Calculated properties

With r2SCAN meta-GGA, we obtain for 2H-AgGaO2 in P63/mmc a stiffness matrix element C11 of 259 GPa, a stiffness matrix element C12 of 94.9 GPa, a stiffness matrix element C13 of 79.8 GPa, a stiffness matrix element C33 of 449 GPa and a stiffness matrix element C44 of 13.8 GPa. Calculations on Ca₂CuIrO₆ in P2₁/c, no. 14 with r2SCAN meta-GGA (remark: elastically unstable) yield a stiffness matrix element C11 of 196 GPa, a stiffness matrix element C12 of 89.8 GPa, a stiffness matrix element C13 of 114 GPa, a stiffness matrix element C22 of 195 GPa, a stiffness matrix element C23 of 125 GPa and a stiffness matrix element C33 of 280 GPa. Calculations on LaZrTaIr₂ in I-4m2, no. 119 with r2SCAN meta-GGA yield a stiffness matrix element C11 of 236 GPa, a stiffness matrix element C12 of 115 GPa, a stiffness matrix element C13 of 112 GPa, a stiffness matrix element C33 of 196 GPa, a stiffness matrix element C44 of 33.7 GPa and a stiffness matrix element C66 of 68.3 GPa. Calculations on Sc₂Rh₃Zn₂ in C2/m, no. 12 with r2SCAN meta-GGA yield a stiffness matrix element C11 of 211 GPa, a stiffness matrix element C12 of 99.5 GPa, a stiffness matrix element C13 of 90.6 GPa, a stiffness matrix element C22 of 228 GPa, a stiffness matrix element C23 of 80.0 GPa and a stiffness matrix element C33 of 216 GPa. Calculations on Ti₂RhAuAl₂ in P-6m2, no. 187 with r2SCAN meta-GGA yield a stiffness matrix element C11 of 280 GPa, a stiffness matrix element C12 of 135 GPa, a stiffness matrix element C13 of 89.8 GPa, a stiffness matrix element C33 of 197 GPa and a stiffness matrix element C44 of 36.6 GPa. With r2SCAN meta-GGA, we obtain for Ni₅Ir in Amm2, no. 38 a stiffness matrix element C44 of 103 GPa, a stiffness matrix element C55 of 66.5 GPa and a stiffness matrix element C66 of 63.9 GPa. Calculations on C₁₄H₉ClN₂ in P2₁, no. 4 with r2SCAN+rVV10 yield a stiffness matrix element C11 of 19.6 GPa, a stiffness matrix element C12 of 12.4 GPa, a stiffness matrix element C13 of 7.5 GPa, a stiffness matrix element C22 of 19.9 GPa, a stiffness matrix element C23 of 8.8 GPa and a stiffness matrix element C33 of 25.4 GPa. With r2SCAN meta-GGA, we obtain for ordered TaGa₁.₅Al₁.₅ in P-4m2, no. 115 a stiffness matrix element C11 of 270 GPa, a stiffness matrix element C12 of 116 GPa, a stiffness matrix element C13 of 59.1 GPa, a stiffness matrix element C33 of 301 GPa, a stiffness matrix element C44 of 102 GPa and a stiffness matrix element C66 of 145 GPa. With r2SCAN meta-GGA, we obtain for Mg3Ni2Ga in Fd-3m a stiffness matrix element C11 of 180 GPa, a stiffness matrix element C12 of 40.6 GPa and a stiffness matrix element C44 of 48.2 GPa. Calculations on ScTa₂NbC₄ in P2/m, no. 10 with r2SCAN meta-GGA yield a stiffness matrix element C46 of 26.2 GPa. With r2SCAN meta-GGA, we obtain for Ca₂PbO₄ in Pbam, no. 55 a stiffness matrix element C44 of 70.8 GPa, a stiffness matrix element C55 of 43.0 GPa and a stiffness matrix element C66 of 61.4 GPa. Calculations on TbAsS in Pnma, no. 62 with r2SCAN meta-GGA yield a stiffness matrix element C44 of 98.2 GPa, a stiffness matrix element C55 of 45.5 GPa and a stiffness matrix element C66 of 45.8 GPa. Calculations on Pd₄PtBi in C2/m, no. 12 with r2SCAN meta-GGA yield a stiffness matrix element C11 of 221 GPa, a stiffness matrix element C12 of 139 GPa, a stiffness matrix element C13 of 132 GPa, a stiffness matrix element C22 of 223 GPa, a stiffness matrix element C23 of 134 GPa and a stiffness matrix element C33 of 239 GPa. With r2SCAN+rVV10, we obtain for In₂Ta₃Te₆ in R32, no. 155 a stiffness matrix element C11 of 101 GPa, a stiffness matrix element C12 of 25.2 GPa, a stiffness matrix element C13 of 19.0 GPa, a stiffness matrix element C33 of 67.3 GPa, a stiffness matrix element C44 of 22.4 GPa and a stiffness matrix element C14 of -0.1 GPa. With r2SCAN meta-GGA, we obtain for Li₂CN₂ in I4/mmm, no. 139 a stiffness matrix element C11 of 65.9 GPa, a stiffness matrix element C12 of 31.0 GPa, a stiffness matrix element C13 of 44.0 GPa, a stiffness matrix element C33 of 147 GPa, a stiffness matrix element C44 of 5.9 GPa and a stiffness matrix element C66 of 35.7 GPa. With r2SCAN meta-GGA, we obtain for BaAu in Pnma a stiffness matrix element C11 of 48.3 GPa, a stiffness matrix element C12 of 33.2 GPa, a stiffness matrix element C13 of 18.8 GPa, a stiffness matrix element C22 of 49.5 GPa, a stiffness matrix element C23 of 30.7 GPa and a stiffness matrix element C33 of 48.4 GPa. Calculations on LiVSi₂O₆ in C2/c, no. 15 with r2SCAN+U yield a stiffness matrix element C11 of 192 GPa, a stiffness matrix element C12 of 109 GPa, a stiffness matrix element C13 of 84.8 GPa, a stiffness matrix element C22 of 197 GPa, a stiffness matrix element C23 of 69.5 GPa and a stiffness matrix element C33 of 295 GPa. With r2SCAN meta-GGA, we obtain for MgTaF₆ in P-1, no. 2 a stiffness matrix element C45 of 1.8 GPa, a stiffness matrix element C46 of -5.9 GPa and a stiffness matrix element C56 of -15.1 GPa. With r2SCAN meta-GGA, we obtain for Ca₃Mg₄Ga₄ in Immm, no. 71 a stiffness matrix element C11 of 64.5 GPa, a stiffness matrix element C12 of 36.6 GPa, a stiffness matrix element C13 of 32.8 GPa, a stiffness matrix element C22 of 67.6 GPa, a stiffness matrix element C23 of 19.3 GPa and a stiffness matrix element C33 of 87.2 GPa. Calculations on CsMnP₄O₁₂ in P2₁, no. 4 with r2SCAN+U yield a stiffness matrix element C46 of -8.0 GPa. Calculations on Cu₃In₂(PO₄)₄ in P2₁/c, no. 14 with r2SCAN meta-GGA yield a stiffness matrix element C44 of 44.0 GPa, a stiffness matrix element C55 of 38.1 GPa, a stiffness matrix element C66 of 63.8 GPa, a stiffness matrix element C15 of -4.2 GPa, a stiffness matrix element C25 of -0.5 GPa and a stiffness matrix element C35 of -1.4 GPa. With r2SCAN+rVV10, we obtain for C14H10BrNS in P-1 a stiffness matrix element C44 of 7.1 GPa, a stiffness matrix element C55 of 8.6 GPa, a stiffness matrix element C66 of 6.5 GPa, a stiffness matrix element C14 of -0.3 GPa, a stiffness matrix element C15 of -1.1 GPa and a stiffness matrix element C16 of 1.2 GPa. Calculations on CaCuP4O12 in C2/c with r2SCAN meta-GGA yield a stiffness matrix element C46 of 10.8 GPa. With r2SCAN meta-GGA, we obtain for IrAsS in Pmn2₁, no. 31 a stiffness matrix element C11 of 306 GPa, a stiffness matrix element C12 of 139 GPa, a stiffness matrix element C13 of 76.0 GPa, a stiffness matrix element C22 of 263 GPa, a stiffness matrix element C23 of 83.6 GPa and a stiffness matrix element C33 of 393 GPa. Calculations on Y₂NiSn₂ in C2/m, no. 12 with r2SCAN meta-GGA yield a stiffness matrix element C44 of 49.2 GPa, a stiffness matrix element C55 of 42.2 GPa, a stiffness matrix element C66 of 43.7 GPa, a stiffness matrix element C15 of -0.2 GPa, a stiffness matrix element C25 of 6.7 GPa and a stiffness matrix element C35 of 1.1 GPa. With r2SCAN+rVV10, we obtain for Ac₂NpN₂Te₂ in C2/m, no. 12 a stiffness matrix element C44 of 35.5 GPa, a stiffness matrix element C55 of 34.6 GPa, a stiffness matrix element C66 of 33.4 GPa, a stiffness matrix element C15 of -6.3 GPa, a stiffness matrix element C25 of 1.8 GPa and a stiffness matrix element C35 of -5.4 GPa. With r2SCAN meta-GGA, we obtain for Gd₇LuO₁₂ in I2₁2₁2₁, no. 24 a stiffness matrix element C44 of 67.7 GPa, a stiffness matrix element C55 of 68.2 GPa and a stiffness matrix element C66 of 69.0 GPa. With r2SCAN meta-GGA, we obtain for Sc₆SbAs₂P₃ in C2/m, no. 12 a stiffness matrix element C11 of 196 GPa, a stiffness matrix element C12 of 39.8 GPa, a stiffness matrix element C13 of 40.8 GPa, a stiffness matrix element C22 of 164 GPa, a stiffness matrix element C23 of 72.4 GPa and a stiffness matrix element C33 of 165 GPa. Calculations on NiMnTeS in R3m, no. 160 with r2SCAN+rVV10 yield a stiffness matrix element C11 of 79.8 GPa, a stiffness matrix element C12 of 58.7 GPa, a stiffness matrix element C13 of 15.3 GPa, a stiffness matrix element C33 of 40.2 GPa, a stiffness matrix element C44 of 7.7 GPa and a stiffness matrix element C14 of -3.4 GPa. With r2SCAN meta-GGA, we obtain for WIrP in Pnma, no. 62 a stiffness matrix element C11 of 379 GPa, a stiffness matrix element C12 of 189 GPa, a stiffness matrix element C13 of 240 GPa, a stiffness matrix element C22 of 448 GPa, a stiffness matrix element C23 of 164 GPa and a stiffness matrix element C33 of 484 GPa. Calculations on Ag₂As₂Se₅ in C2/m, no. 12 with r2SCAN+rVV10 yield a stiffness matrix element C44 of 15.5 GPa, a stiffness matrix element C55 of 6.3 GPa, a stiffness matrix element C66 of 14.6 GPa, a stiffness matrix element C15 of -4.8 GPa, a stiffness matrix element C25 of -3.3 GPa and a stiffness matrix element C35 of -3.8 GPa. With r2SCAN meta-GGA, we obtain for EuCu₄Al₈ in I4/mmm, no. 139 a stiffness matrix element C11 of 206 GPa, a stiffness matrix element C12 of 63.2 GPa, a stiffness matrix element C13 of 53.0 GPa, a stiffness matrix element C33 of 210 GPa, a stiffness matrix element C44 of 72.7 GPa and a stiffness matrix element C66 of 78.5 GPa.